O2 adsorbed on Ru(10-15) precovered with 2.4 Me-amd per nm², 1.69 nm² cell, Me-amd: N,N'-dimethylacetamidinate / RPBE//rev-vdW-DF2 (remark: the same calculation in rev-vdW-DF2 missed its lab check on clean surfaces; an adsorbed state may be short-lived; it may split as it lands) / adsorbate binding energy (negative = attractive) -0.79 eV
HfB2 (P6/mmm), interstitial Mo diffusion / PBEsol on r2SCAN geometries (remark: not checked against measurements; a lower path may be missing) / E_m in the (001) plane 1.83 eV / upper bound on the migration barrier for three-dimensional diffusion 2.07 eV / diffusion barrier between interstitial sites, excluding paths that rest on a host atom's site 0.86 eV
zinc blende ZnSe (F-43m), Ge substituting for Zn (Ge_Zn), defect conc. 1E20/cm³, charge 0 / PBEsol (partly with r2SCAN force constants) + T-matrix and Boltzmann transport (remark: the same calculation in r2SCAN missed its lab check; from a small supercell, whose images affect the defect strongly) / mean phonon-defect scattering rate τ⁻¹ at a frequency of 0.5 THz 0.87 ns⁻¹ / mean phonon-defect scattering rate τ⁻¹ at a frequency of 1 THz 130 ns⁻¹ / mean phonon-defect scattering rate τ⁻¹ at a frequency of 1.5 THz 65 ns⁻¹ / mean phonon-defect scattering rate τ⁻¹ at a frequency of 2 THz 41 ns⁻¹ / mean phonon-defect scattering rate τ⁻¹ at a frequency of 3 THz 14 ns⁻¹
Ir(111) surface with a (2×2) overlayer of O in fcc hollows at 0.25 ML coverage, gain peak (mostly the twist of CH2 bonded to C and Ir) in the infrared difference spectrum (after less before, reacting groups only, field normal to the surface, 20 cm-1 line width) of the step Pt(MeCp)Me3 → C9H15Pt* + H* (Pt(MeCp)Me3 dissociates at a C-H bond of the ring's methyl), in-plane cell area of 1.0 nm² / r2SCAN+rVV10 (remark: such values missed their lab check in r2SCAN+rVV10; the product may have lower forms) / harmonic wavenumber 1071 cm⁻¹